Computed values

Within LAK, Ge₂SeTe (space group R3m) (remark: doubtful: the gap is so narrow that the bands may be inverted) is found to have a hole mass (harmonic mean over directions) of 0.367 m_e.

Within r2SCAN, ScInCdSe₃ (space group Cmcm) is found to have a formation energy of -1.08 eV per atom.

B19 MoRh (+1.2% strain applied along the [010] axis) was studied in PET-OMAD-S (machine-learned potential), where its energy relative to the unstrained cell equals 2.186 meV/atom and its uniaxial stress, positive in tension equals 4.096 GPa.

Sc2RuNi (space group Fm-3m) was studied in r2SCAN, where its density equals 6.518 g/cm³, its mean distance to the nearest neighbour equals 2.744 Å, its lattice constant a equals 6.337 Å and its mean distance from the Ni site to its 8 nearest neighbours equals 2.744 Å.

Within optB86b-vdW, magnesium cyanamide (space group R-3m) ((11-20) in-plane biaxial strain of +1%) is found to have an energy relative to the unstrained cell of 1.879 meV/atom and a mean in-plane stress, positive in tension of 2.869 GPa.

Within r2SCAN, Nb3VSi2C2 (space group P3m1) is found to have a phonon-limited resistivity at 300 K of 23.1 μΩ cm.

Within PET-OMat-S (machine-learned potential), GeSi₃ (space group P-4m2) (applied [100]–[001] shear of +4.5%) is found to have an energy relative to the unstrained cell of 9.441 meV/atom and a shear stress of 3.126 GPa.

Within LDA, Fe₅NiGa₂ (space group I4/mmm) is found to have a magnetic moment of 1.44 μB per atom.

Experimentally, Cr2B (I4/mcm) has a = 5.18, c = 4.316 Å (CuAl2 type) and a density of 6.53 g/cm³ (tetragonal). dichromium boride (space group I4/mcm) was studied in r2SCAN, where its lattice constant a equals 5.109 Å, its lattice constant c equals 4.244 Å, its density equals 6.883 g/cm³, its mean distance to the nearest neighbour equals 2.161 Å and its mean distance from Cr to its 15 nearest neighbours equals 2.511 Å.

Zr₂Nb₂CN (space group P2/m) (keeping the Zr₂Mo₂CN lattice) was studied in PBEsol, where its density of states within about 0.2 eV of the Fermi level equals 0.604 states/eV per atom, its Drude plasma energy (mean over directions) equals 3.540 eV and its resistivity times mean free path, ρλ (mean over directions) equals 14.30 10⁻¹⁶ Ω m².

GaAl₃P₃Sb (space group Cm) was studied in LDA, where its volume equals 21.8 Å³ per atom.

Within PET-OMAD-S+D3(BJ) (machine-learned potential), 2H-tungsten disulfide (space group P6₃/mmc) (-4.5% strain applied along the [1-100] axis) is found to have an energy relative to the unstrained cell of 27.97 meV/atom and a uniaxial stress, positive in tension of -12.40 GPa.

Within SevenNet-l3i5+D3(BJ) (machine-learned potential), Cd₂Ge₂P₃As (space group C2) is found to have a shear modulus (Hill average) of 22.65 GPa, a Young's modulus (Hill average) of 61.02 GPa, a Poisson's ratio (Hill average) of 0.347, a longitudinal speed of sound in a polycrystal of 4.468 km/s, a transverse speed of sound in a polycrystal of 2.161 km/s and an elastic Debye temperature of 254.2 K.

Within r2SCAN, In₄AsSb₃ (space group R3m) (keeping the In₄PSb₃ lattice) is found to have a mean distance to the nearest neighbour of 2.743 Å and a mean distance from the As site to its 4 nearest neighbours of 2.698 Å.

MoNiGe (space group P-6m2) was studied in SevenNet-0 (machine-learned potential), where its shear modulus (Hill average) equals 52.83 GPa, its Young's modulus (Hill average) equals 147.0 GPa, its elastic constant C11 equals 291.5 GPa, its elastic constant C12 equals 199.0 GPa, its elastic constant C13 equals 184.4 GPa and its elastic constant C33 equals 310.0 GPa.

Within r2SCAN, Mg₂Rh₄ZnSi (space group P4/mmm) is found to have a resistivity from phonons at 300 K (in the basal plane) of 4.705 μΩ cm, a resistivity from phonons at 300 K (along c) of 4.732 μΩ cm, an electron-phonon coupling constant λ of 0.139 and an electrons' mean free path at 300 K of 25.59 nm.

Within GLLB-SC, ScSbSe3 (space group P21/m) is found to have a calculated band gap of 1.41 eV.

Within HSE06, Cs₂Cd₂SPo₂ (space group C2/m) (+1% strain applied along the [001] axis) is found to have a calculated smallest direct gap of 1.729 eV, an energy relative to the unstrained cell of 0.139 meV/atom and a uniaxial stress, positive in tension of 0.135 GPa.

Within SCAN+rVV10, Ru₂GeSi (space group Fm-3m) is found to have a volume of 12.8 Å³ per atom.

Within rVV10, In₂GaTeSe₂ (space group P3m1) (+0.8% strain applied along the [11-20] axis) is found to have a lowest optical phonon at the zone centre (negative if imaginary) of 14.19 cm⁻¹.

Within r2SCAN, ZrPd₃Au₂ (space group Cmmm) is found to have a longest distance from Pd to its first shell of neighbours of 2.963 Å.

gallium niobate (space group C2/m) was studied in RS-DDH, where its calculated band gap equals 5.79 eV.

Within r2SCAN, BaRuFeS6 (space group P-6m2) is found to have a density of states within about 0.2 eV of the Fermi level of 0.270 states/eV per atom.

Zr₂InN (space group P6₃/mmc) (+0.75% strain applied along the [0001] axis) was studied in HSE06, where its volume equals 17.4 Å³ per atom.